crystal, space group, case, method, remark, result
gas-phase dissociative ionization e⁻ + AlMe2(OH) → AlMe(OH)⁺ + CH3 + 2 e⁻, -, -, ωB97M-V//ωB97X-D3(BJ), not checked against measurements, reaction threshold energy from thermochemistry at 0 K 10.07 eV
single Ti atom on freestanding monolayer 1H-MoSe2 with a V_Mo defect, -, -, rev-vdW-DF2 on r2SCAN+rVV10 geometries, the same calculation in r2SCAN+rVV10 missed its lab check, "binding energy at the most stable site, relative to the free atom (positive = bound) 11.47 eV; energy at the global minimum site vs. adatom on the pristine sheet -9.30 eV"
amorphous InGaZnO4, -, "Zn atom (bonded to 4 O and 1 H; to 4 O without the defect; 1.82 Å from the defect) at an O vacancy holding one H (charge +1; as H on metal; the missing O was bonded to 1 Ga and 2 Zn; nearest metals Zn at 1.8 Å, Zn at 2.6 Å, Ga at 3.5 Å, Zn at 3.6 Å and Zn at 3.6 Å)", LAK on r2SCAN geometries, such values missed their lab check; a learned potential made the glass; includes a lasting rearrangement of the glass, ⁶⁷Zn quadrupole coupling constant (C_Q) -19.7 MHz
(01-12) surface of InF3, -, "reaction In* + 3 F* + 3 Ga(NMe2)3(g) → In vacancy + In(NMe2)3(g) + 3 GaF(NMe2)2(g) at a top In atom (originally bonded to 6 F), 1.17 nm² supercell", HSE06-D3(BJ)//r2SCAN+rVV10, r2SCAN+rVV10 missed its lab check on which materials etch, overall reaction energy per atom removed 4.42 eV
a-In–Ga–Zn–O with cation ratio In:Ga:Zn = 1:3:2, -, "12 non-hydroxyl O atoms (those within 4 Å of the defect) at interstitial H (charge -1; as a hydroxyl; nearest metals Ga at 2.4 Å, In at 2.7 Å, In at 2.8 Å, Ga at 3.1 Å and Zn at 3.4 Å)", DFT (r2SCAN), "not checked against measurements; a learned potential made the glass; metals trap two of the electrons, and in HSE06 such forms are almost never as stable as charge +1; without the cell's charged background, about 0.2 eV higher per unit of positive charge", "average O 1s XPS binding-energy shift (initial-state approximation, referenced to the same atoms without the defect) -0.01 eV"
gas-phase reaction Al(CH3CH(CH3)O)(CH3)2 + SiF(OSiH3)3 → Al(CH3)2F + Si(OSiH3)3(OCH(CH3)2), -, second reactant: a molecular model of a fluoride; surface modeled: silica, PW6B95-D3(BJ)//ωB97X-D3(BJ), "not checked against measurements; the pair has a much lower bound form, so the molecule may stay on the site instead", ΔrH(298 K) -21.2 kJ mol⁻¹
monoclinic HfO2, "P21/c, no. 14", "S incorporated on the O sublattice (SO), 1 × 10²⁰ cm⁻³ of neutral defects on threefold O sites, S in a relaxed off-centre position", PBEsol (partly with r2SCAN force constants) + T-matrix and Boltzmann transport, the same calculation in r2SCAN missed its lab check; the host's anharmonic force constants fit less well than usual, avg. phonon-defect relaxation rate 1/τ_def (f = 1.5 THz) 2.2 ns⁻¹; avg. phonon-defect relaxation rate 1/τ_def (f = 2 THz) 9.4 ns⁻¹; avg. phonon-defect relaxation rate 1/τ_def (f = 3 THz) 47 ns⁻¹; avg. phonon-defect relaxation rate 1/τ_def (f = 4 THz) 61 ns⁻¹; avg. phonon-defect relaxation rate 1/τ_def (f = 6 THz) 98 ns⁻¹; avg. phonon-defect relaxation rate 1/τ_def (f = 8 THz) 120 ns⁻¹
bare (100) face of TiN, -, "bis(ethylcyclopentadienyl)ruthenium adsorbed on a full inhibitor layer of trimethoxy(propyl)silane (bound by Si(nPr)(OMe)3 → SiC5H13O2* + CH3O*; 1.7 per nm²), surface cell area 1.78 nm²", transition-state theory on rev-vdW-DF2//r2SCAN+rVV10, not checked against measurements; its electronic state is in doubt; with estimated vibrations, log10 of the rate coefficient for molecular desorption in s⁻¹ at 150 °C 12.5
"initially bare Cu(110), after adsorbing 2.8 F per nm²", -, "removal of one surface atom as CuF2(g), 0.72 nm² cell", RPBE//r2SCAN+rVV10, not checked against measurements; an upper bound, "E_removal (easiest site found, any ligands from the surface) 3.14 eV"
pristine Rh(111), -, "Ru atom (bonded to 7 C, and to 3 Rh of the surface) of intact adsorbed Ru(EtCp)2, areal coverage of 1.01 per square nanometer", PBEsol ΔSCF on r2SCAN+rVV10 geometries, "not checked against measurements; partly dissociated, with a bond stretched by over 18%; less sure for a transition metal in a compound", "core-level Ru 3d5/2 binding-energy shift (relative to Ru bonded to 10 C in gaseous Ru(EtCp)2, after adding the adsorbate-free surface's work function) -0.28 eV"
RhAl intermetallic, "Pm-3m, no. 221", "unsupported 0.84-nm-thick nanosheet with (110) faces, made, 4 monolayers", PBEsol + non-self-consistent spin-orbit coupling on rescaled r2SCAN geometries, -, density of states at the Fermi level 0.421 states/(eV atom)
5-layer MoS2 with AbA BcB AbA BcB AbA stacking, -, "stacking order: bottom → top, anions: uppercase", rev-vdW-DF2, not checked against measurements, mean on-site electrostatic potential of layer 2 with respect to that of layer 1 (layers labeled from the bottom) -51.2 mV; mean on-site electrostatic potential of layer 3 with respect to that of layer 2 (layers labeled from the bottom) 60.2 mV; mean on-site electrostatic potential of layer 4 with respect to that of layer 3 (layers labeled from the bottom) -60.2 mV; mean on-site electrostatic potential of layer 5 with respect to that of layer 4 (layers labeled from the bottom) 51.2 mV
"tetragonal (P42/nmc) phase of ZrO2 doped with Bi on 6.25% of cation sites, with 1.56% of the O sites vacant for charge compensation", -, "zero external stress, random alloy modelled by one Zr30Bi2O63 SQS", HSE06 on r2SCAN+rVV10 geometries, the same calculation in r2SCAN+rVV10 missed its lab check, relative energy with respect to the ferroelectric Pca2_1 phase 15.1 meV per formula unit
amorphous ternary oxide containing indium and zinc in a mole ratio of 1 to 5, -, "O atom (bonded to 4 Zn; 3.34 Å from the defect) at interstitial H (charge -1; as H on metal; nearest metals Zn at 1.6 Å, Zn at 1.7 Å, Zn at 2.7 Å, Zn at 2.8 Å and In at 2.8 Å)", LAK on r2SCAN geometries, such values missed their lab check; a learned potential made the glass; usually not the lowest form at this charge, ¹⁷O C_Q 2.94 MHz
H-loss channel forming Te(CF3)⁻ in DEA to gaseous TeH(CF3), -, -, r2SCAN-D4//ωB97X-D3(BJ), not checked against measurements, reaction threshold energy from thermochemistry at 0 K 0.15 eV
amorphous In-Ga-Zn oxide (In:Ga:Zn = 1:1:2), -, "In atom (neighbours O at 2.07, 2.09, 2.14, 2.19 and 2.24 Å; nearest metal In at 3.04 Å), defect-free, quenched sample 3", HSE06 ΔSCF on r2SCAN geometries, not checked against measurements; a learned potential made the glass, In 3d binding energy relative to the average for indium in the defect-free film 0.13 eV
"metal–ferroelectric–metal stack (P4mm BaTiO3 (001) film, CoAl (001) electrodes with Co termination, short-circuited)", -, "16 cation planes thick, ending in TiO2 below and BaO above, CsCl-type CoAl strained to fit the film, abrupt single-domain model, polarized away from the top interface", r2SCAN+rVV10, "not checked against measurements; carriers spilled into the film in r2SCAN+rVV10, so barriers and fields reflect a pinned band edge, not the interface", zero-field out-of-plane polarisation of the structure at the centre of the film 27.8 μC cm⁻²
zincblende Ge0.5Si0.5, -, "Ag incorporated on the Si sublattice (AgSi), at the chemical-potential limit giving the lowest formation energy, Δμ(Ag) = 0 eV, Δμ(Si) = 0 eV (elemental references)", r2SCAN with HSE06 band edges, not checked against measurements, "E_f(q = 0, EF = E_VBM) 2.32 eV; E_f(q = -1, EF = E_VBM) 2.98 eV; E_f(q = -2, EF = E_VBM) 4.00 eV; formation energy for EF in the middle of the band gap 2.32 eV"
"W(110) (A2, bcc) with a thin melt-quenched Al2O3 cap", -, "layer with 48 atoms nm⁻², mean of 2 structures, cell cross-section 114 Å²", PBEsol with spin–orbit coupling + Boltzmann transport, the same calculation in r2SCAN missed its lab check; a learned potential made the layer, "drift-momentum loss fraction 1 − p on electron scattering (specular = 0) 0.570; dρ/d(1/t) per surface in the thick-film limit, averaged over transport directions 8.99 μΩ cm nm; (ρ_film − ρ0)·t/2 for a thick film with two identical surfaces, j ∥ [001] 9.94 μΩ cm nm; (ρ_film − ρ0)·t/2 for a thick film with two identical surfaces, j ∥ [1-10] 8.04 μΩ cm nm"
bare Pt(111) surface, -, "reaction Hf(NMe2)4 → C8H23HfN4* + H* (by C-H scission; Hf(NMe2)4 = tetrakis(dimethylamido)hafnium) at a full inhibitor layer of trimethoxy(propyl)silane (bound by Si(nPr)(OMe)3 → SiC6H15O3* + ½ H2; 1.8 per nm²), supercell area 1.67 nm², p_gas = 10 Pa", transition-state theory on optB88-vdW//r2SCAN+rVV10, not checked against measurements; with estimated vibrations, "Arrhenius activation energy of the reaction from the adsorbed state at 250 °C 0.67 eV; log10 of the rate constant from the adsorbed state in s⁻¹ at 250 °C 6.6; log kb (base 10, backward reaction, s⁻¹) at 250 °C 2.1; log10 of the reaction probability per surface collision at 250 °C -6.0"
SiC, P63mc, "recoiling Si atom, 4H polytype, on one of the polytype's inequivalent sites, bonded to 4 C, 192-atom cell at 0 K, kicked about 3° off [10-10], 17° from pointing at a bonded neighbour, on a line that passes 0.5 Å from the C atom 1.8 Å ahead, one trajectory after a recoil of 24.8 eV", r2SCAN molecular dynamics, -, "residual C vacancy count 0.00; residual Si vacancy count 0.00; number of displaced atoms remaining (interstitial, off-site or antisite) 1; N_repl (same-species replacements) 1; final distance of the primary recoil atom from its original lattice site 0.2 Å"
reaction Ru(C6H6)(chd)(g) + 5 CH3CH2OH(g) → Ru(s) + 5 CH3CHO(g) + 6 C2H4(g), -, "chd: 1,3-cyclohexadiene", ωB97M-V with measured sublimation enthalpies, this method missed its lab check, ΔH_298K for the reaction 3.80 eV
CH3NCH adsorbed on Al-terminated Al3Ti(110), -, -, rev-vdW-DF2, -, "d(C_ads–Al_surf), shortest 1.95 Å; d(C_ads–Ti_surf), shortest 2.46 Å; d(N_ads–Al_surf), shortest 1.90 Å; d(N_ads–Ti_surf), shortest 2.49 Å; intra-adsorbate C–H bond length 1.10 Å; largest C-N bond length inside the adsorbate 1.47 Å"
"Ge-doped GaAs (F-43m, 3.4×10²⁰ cm⁻³, 1.56% of As sites substituted)", -, "neutral dopants in a periodic supercell, undoped r2SCAN lattice parameters, without SOC", TASK on r2SCAN geometries, not checked against measurements, "carrier group velocity at the Fermi surface divided by that of the pristine host band, corrected for the array's zone folding 0.96; spectral weight retained by the unfolded band at EF 87 %; proportion of the band's wavefunction weight on Ge sites at E = EF 5.7 %; projection of the pristine host band onto the atom the dopant replaces, at the Fermi surface 1.2 %"